Calculated properties

Formula	Symmetry	Case	Functional	Remark	Result
rhombohedral ordered Hg0.4Zn0.6Se0.8Te0.2(010) surface	R3m	4.2-Å-thick slab	HSE03	-	E_vac − E_CBM 3.67 eV
orthorhombic CuInCrS4	Imma	copper-site iron, on 1 of 4 sublattice sites	DFT (r2SCAN)	-	density of electronic states g(E) within roughly 0.4 eV on either side of the Fermi level 0.382 states/eV per atom; electron spin polarization in an energy window around EF 50.43 %; net magnetic moment of the simulation cell (spin only) 15.01 Bohr magnetons; maximum spin magnetic moment on a single atom 3.640 Bohr magnetons
tetragonal TiAl(001) surface	I41/amd	13.1-Å-thick slab	MS-B86bl	doubtful: it includes the strain energy of another functional's geometry	E_surf 1.74 J/m²
cubic LiPF6(001) surface	Fm-3m	14.6-Å-thick slab	r2SCAN+D4	-	ionization energy 10.25 eV
AlB2-type HfB2	P6/mmm	-	LAK	-	density of electronic states g(E) within roughly 0.4 eV on either side of the Fermi level 0.087 states/eV per atom
trigonal LaPt2B	P3212	lanthanum-site strontium, on 1 of 9 sublattice sites	DFT (r2SCAN)	-	density of electronic states g(E) within roughly 0.4 eV on either side of the Fermi level 0.279 states/eV per atom
TiCo4Au	F-43m	Ag substituting for Au, 1 in 4	MS0	doubtful	density of electronic states g(E) within roughly 0.4 eV on either side of the Fermi level 0.722 states/eV per atom; electron spin polarization in an energy window around EF -45.33 %; net magnetic moment of the simulation cell (spin only) 20.96 Bohr magnetons; maximum spin magnetic moment on a single atom 1.733 Bohr magnetons
orthorhombic Sr2AuGe3	Fmmm	gold-site silver, on 1 of 4 sublattice sites	DFT (r2SCAN)	-	density of electronic states g(E) within roughly 0.4 eV on either side of the Fermi level 0.213 states/eV per atom
tetragonal Rh3Pt	P4/mmm	-	PET-OMat-S (machine-learned potential)	-	formation energy -0.02 eV per atom
Ba2CuWO6	I4/mmm	Cl substituting for O (5-fold site), 1 in 24	r2SCAN+rVV10	-	substitution energy E_sub 1.87 eV
trigonal ZrNb2Si2C5	P3m1	-	HISS	-	density of electronic states g(E) within roughly 0.4 eV on either side of the Fermi level 0.213 states/eV per atom
hexagonal GdCuCd(10-10) surface	P-62m	12.8-Å-thick slab	DFT (r2SCAN)	-	WF 3.22 eV
monoclinic ordered Ga0.5Al0.5P0.5Sb0.5	Cm	-	r2SCAN+rVV10	-	formation energy -0.35 eV per atom
Cs4PtO4	I4/m	-	DFT (r2SCAN)	-	a 8.577 Å; unit-cell edge length c 5.981 Å
rhombohedral TiRuO3	R-3	neutral carbon interstitial, 40-site supercell	hybrid DFT (HSE06)	-	computed largest spacing between adjacent energy levels near the Fermi level 1.502 eV; computed energy separation between the highest filled and lowest empty states 1.502 eV
orthorhombic ZrCoSi	Pnma	silicon-site germanium, with 25% germanium	MVS	-	density of electronic states g(E) within roughly 0.4 eV on either side of the Fermi level 0.689 states/eV per atom
trigonal WMo5N3	P3m1	-	DFT (r2SCAN)	-	density of electronic states g(E) within roughly 0.4 eV on either side of the Fermi level 0.554 states/eV per atom
AlB3N2P2	Cm	sheet, 1 layer	GW (G0W0 from PBEsol)	-	absorbed-to-incident intensity ratio I_abs/I0 at 589 nm (free-standing film) 0.000 %; absorbed-to-incident intensity ratio I_abs/I0 at 193 nm (free-standing film) 15.27 %
monoclinic CaHOAt	C2/m	-	hybrid DFT (HSE06)	-	computed bandgap energy 3.43 eV
Mg2ZnSSe2	Cmc21	Te substituting for Se, 1 in 16	hybrid DFT (HSE06)	-	a 12.41 Å; cell length b 7.107 Å; unit-cell edge length c 6.608 Å; average distance from the dopant site to its 4 nearest neighbors 2.716 Å; volumetric strain based on volume per atom 1.004 %
L12 Pt3Ag	Pm-3m	Mg substituting for Pt, 1 in 24	r2SCAN+D3(BJ)+SOC	doubtful: it includes the strain energy of another functional's geometry	substitution energy E_sub -1.72 eV
monoclinic Zr5P2Se4	C2/m	neutral phosphorus on the zirconium site (site 3 of 3), 33-atom supercell, referenced to the pure elements	rVV10	-	defect formation enthalpy ΔHf 3.52 eV
monoclinic K2IrO4(001) surface	C2/m	5.8-Å-thick slab	r2SCAN+D3(BJ)	-	ionization energy 3.08 eV
Y4Hf2As5P	Cm	-	BEEF-vdW	-	density of electronic states g(E) within roughly 0.4 eV on either side of the Fermi level 0.290 states/eV per atom